Computed values

compound; symmetry; case; method; result
Y4Hf3Zr3O18; Cm; at 7.5 GPa; BEEF-vdW; hole effective mass (harmonic mean over directions) 1.358 mₑ
AgBaPO4; I-4, No. 82; -; r2SCAN; cell volume per atom 19 Å3/atom
V2Ti3N4; C2/m, No. 12; pressurized to 8 GPa; PBEsol; cell volume per atom 10 Å3/atom
YMg2PO6; R3, No. 146; -; DD-r²SCANH; calculated VBM–CBM gap 8.1 eV